{"formula": "Pb₈Sn₂Se₆Te₃S", "sg": "Pm", "xc": "GGA-PBEsol", "Pb₄SnSe₃Te₂–Pb₄SnSe₃S₂ mixing energy (R3m endmembers as reference) [meV per atom]": 6.612}